Calculated properties

| compound | case | method | remark | result |
|---|---|---|---|---|
| gaseous SiH3O | name: siloxy radical | G0W0@ωB97X-D3(BJ)//ωB97X-D3(BJ) | not checked against measurements | binding energy of the occupied level numbered 7 from the HOMO, degenerate sets counted once 14.4 eV; binding energy of the occupied level numbered 8 from the HOMO, degenerate sets counted once 14.6 eV; binding energy of the occupied level numbered 9 from the HOMO, degenerate sets counted once 15.6 eV; binding energy of the occupied level numbered 10 from the HOMO, degenerate sets counted once 18.5 eV; binding energy of the occupied level numbered 11 from the HOMO, degenerate sets counted once 29.4 eV; binding energy of the occupied level numbered 12 from the HOMO, degenerate sets counted once 31.3 eV |
| gaseous CHBrI2 | name: bromodiiodomethane | G0W0@ωB97X-D3(BJ)//ωB97X-D3(BJ) | - | binding energy of the occupied level numbered 7 from the HOMO, degenerate sets counted once 15.5 eV; binding energy of the occupied level numbered 8 from the HOMO, degenerate sets counted once 19.8 eV |
| gaseous MnOBr | name: bromooxomanganese | G0W0@ωB97X-D3(BJ)//ωB97X-D3(BJ) | not checked against measurements; spin-contaminated | binding energy of the occupied level numbered 7 from the HOMO, degenerate sets counted once 12.4 eV; binding energy of the occupied level numbered 8 from the HOMO, degenerate sets counted once 13.6 eV; binding energy of the occupied level numbered 9 from the HOMO, degenerate sets counted once 13.9 eV; binding energy of the occupied level numbered 10 from the HOMO, degenerate sets counted once 14.1 eV; binding energy of the occupied level numbered 11 from the HOMO, degenerate sets counted once 14.2 eV; binding energy of the occupied level numbered 12 from the HOMO, degenerate sets counted once 14.5 eV |
| gaseous TaCl3(NEtMe) | name: trichloro(ethylmethylamido)tantalum | G0W0@ωB97X-D3(BJ)//ωB97X-D3(BJ) | not checked against measurements | binding energy of the occupied level numbered 7 from the HOMO, degenerate sets counted once 12.6 eV; binding energy of the occupied level numbered 8 from the HOMO, degenerate sets counted once 12.7 eV; binding energy of the occupied level numbered 9 from the HOMO, degenerate sets counted once 13.0 eV; binding energy of the occupied level numbered 10 from the HOMO, degenerate sets counted once 13.3 eV; binding energy of the occupied level numbered 11 from the HOMO, degenerate sets counted once 13.5 eV; binding energy of the occupied level numbered 12 from the HOMO, degenerate sets counted once 13.6 eV |